DFT results

Calculations on potassium at the aluminum position in wurtzite aluminium nitride (P6$_3$mc) (Q = -1, S = 1/2, point group ~Cs) with DD-PBE0 on HSE06 geometries yield a total net spin on aluminum atoms of 0.00 electrons, a total net spin on potassium atoms of 0.05 electrons and a total net spin on nitrogen atoms of 0.95 electrons. With r2SCAN on HSE06 geometries, we obtain for silicon at the aluminum position paired with magnesium at the aluminum position in theta-aluminum(III) oxide (-1 charge state, spin-1/2, at Al sites with 4 and 6 O neighbors at average distances of 1.77 and 1.93 Å respectively, near-C1 symmetry) (remark: this charge is never the stable one) a total net spin on aluminum atoms of 0.21 electrons, a total net spin on magnesium atoms of 0.00 electrons, a total net spin on oxygen atoms of 0.41 electrons and a total net spin on silicon atoms of 0.38 electrons. Calculations on tungsten at the hafnium position paired with aluminum at the hafnium position in monoclinic hafnium(IV) oxide (P2$_1$/c) (-2 charge state, S = 3/2, symmetry close to C1) with r2SCAN on HSE06 geometries yield a total net spin on aluminum atoms of 0.01 electrons, a total net spin on hafnium atoms of 0.14 electrons, a total net spin on oxygen atoms of 0.64 electrons and a total net spin on tungsten atoms of 2.21 electrons.